Q: What does r²SCAN give for UFeGa in #38?
A: The lowest antisite pair formation energy is 0.60 eV.

Q: What does the study of adsorption in HSE06+D4 (starting from r2SCAN's structures) give for a ZrZnGa2(111) slab in #123?
A: The H adsorption energy (HSE06+D4) is -0.46 eV.

Q: What does r²SCAN give for ordered In0.5Al0.5Sb in #115?
A: The formation energy is -0.25 eV atom⁻¹.

Task: estimate the r²SCAN result for a Fe2P2O7(010) slab in #2.
Answer: surface formation energy 0.64 J/m^2